DFT results

With HSE06 ΔSCF on r2SCAN geometries, we obtain for interstitial F next to interstitial F in InGaZnO4 (P2/m) (Ga and Zn ordered in rows, charge -2, on the O site with 2 Ga at 1.90 Å and 2 Zn at 1.99 to 2.34 Å, atom: O with 1 Ga at 1.81 Å and 2 Zn at 1.97 to 2.00 Å, part of the defect) (remark: such values missed their lab check) an O 1s core-level binding energy shift relative to the average over O sites in the perfect crystal of -2.01 eV.